Q: What does PBEsol on r2SCAN+rVV10 geometries give for LaInO3 in its perovskite form (space group 62 (Pnma), zero applied stress, pseudo-cubic basis with c ≥ b ≥ a) (remark: not checked against measurements)?
A: The a-axis Born effective charge averaged over the O atoms is -2.42 e, the mean oxygen dynamical effective charge along the b axis is -2.56 e and the mean oxygen Born dynamical charge along c is -2.56 e.

Q: What does PBEsol on r2SCAN+rVV10 geometries give for SrHfO3 in its perovskite form (film orientation: (110), biaxial strain: 0%, SG: P-1, axes: pseudocubic, a ≤ b) (remark: not checked against measurements)?
A: The a-axis Born effective charge averaged over the O atoms is -2.73 e, the mean oxygen dynamical effective charge along the b axis is -2.75 e and the mean oxygen Born dynamical charge along c is -2.75 e.

Task: estimate the PBEsol on r2SCAN+rVV10 geometries result for rutile TiO2 with 4 In for Ti and 2 O vacancies in 8 formula units (lowest arrangement found, stress-free, space group Imma, the ideal rutile cell's axes a ≤ b) (remark: not checked against measurements; the rutile cell is probably only metastable).
Answer: a-axis Born effective charge averaged over the O atoms -2.25 e, mean oxygen dynamical effective charge along the b axis -2.25 e and mean oxygen Born dynamical charge along c -2.57 e

Task: estimate the PBEsol on r2SCAN+rVV10 geometries result for perovskite CaTiO3 with 2 La for Ca and 2 Sc for Ti in 8 formula units (one quasi-random cell, stress-free, space group P1, pseudocubic axes a ≤ b ≤ c) (remark: not checked against measurements).
Answer: a-axis Born effective charge averaged over the O atoms -2.94 e, mean oxygen dynamical effective charge along the b axis -2.93 e and mean oxygen Born dynamical charge along c -2.88 e

Task: estimate the PBEsol on r2SCAN+rVV10 geometries result for Al-doped anatase TiO2 with 4 Al substituting for Ti and 2 oxygen vacancies per 12 formula units (minimum-energy configuration among those examined, no residual stress, sp. gr. C2/c, anatase parent-cell axes (a ≤ b)) (remark: not checked against measurements).
Answer: a-axis Born effective charge averaged over the O atoms -2.47 e, mean oxygen dynamical effective charge along the b axis -2.30 e and mean oxygen Born dynamical charge along c -2.49 e

Q: What does PBEsol on r2SCAN+rVV10 geometries give for rutile TiO2 with 1 Sn for Ti in 8 formula units ((001) film at -2% biaxial strain, space group Immm, the ideal rutile cell's axes a ≤ b) (remark: not checked against measurements; functionals give different space groups)?
A: The a-axis Born effective charge averaged over the O atoms is -3.07 e, the mean oxygen dynamical effective charge along the b axis is -3.07 e and the mean oxygen Born dynamical charge along c is -3.55 e.

Task: estimate the PBEsol on r2SCAN+rVV10 geometries result for LaScO3 in its perovskite form (film orientation: (110), biaxial strain: 0%, SG: P-1, axes: pseudocubic, a ≤ b) (remark: not checked against measurements).
Answer: a-axis Born effective charge averaged over the O atoms -2.67 e, mean oxygen dynamical effective charge along the b axis -2.79 e and mean oxygen Born dynamical charge along c -2.79 e

Q: What does PBEsol on r2SCAN+rVV10 geometries give for anatase TiO2 with 3 Ga for Ti and 1 interstitial Ga in 16 formula units (lowest arrangement found, stress-free, space group P1, the ideal anatase cell's axes a ≤ b) (remark: not checked against measurements)?
A: The a-axis Born effective charge averaged over the O atoms is -2.92 e, the mean oxygen dynamical effective charge along the b axis is -2.91 e and the mean oxygen Born dynamical charge along c is -2.64 e.

Task: estimate the PBEsol on r2SCAN+rVV10 geometries result for Ba- and O-deficient BaTiO3 perovskite (1 V_Ba and 1 V_O in 8 formula units) (most stable configuration found, fully relaxed, monoclinic Cm, pseudocubic a ≤ b ≤ c) (remark: not checked against measurements).
Answer: a-axis Born effective charge averaged over the O atoms -3.07 e, mean oxygen dynamical effective charge along the b axis -3.07 e and mean oxygen Born dynamical charge along c -2.66 e

Task: estimate the PBEsol on r2SCAN+rVV10 geometries result for an anatase TiO2/HfO2 (001) superlattice (repeated bilayers of 2 and 2 cation planes, free of stress, P21/m symmetry, axes follow the ideal anatase cell, labeled so that a ≤ b) (remark: not checked against measurements).
Answer: a-axis Born effective charge averaged over the O atoms -2.83 e, mean oxygen dynamical effective charge along the b axis -2.74 e and mean oxygen Born dynamical charge along c -2.59 e

Q: What does PBEsol on r2SCAN+rVV10 geometries give for anatase TiO2 with beryllium replacing 1 of the titanium atoms and 1 beryllium interstitial in every 8 formula units (space group P1, fully optimized lattice, most stable atomic arrangement found, axes referred to ideal anatase with a ≤ b) (remark: not checked against measurements)?
A: The a-axis Born effective charge averaged over the O atoms is -2.93 e, the mean oxygen dynamical effective charge along the b axis is -3.07 e and the mean oxygen Born dynamical charge along c is -2.54 e.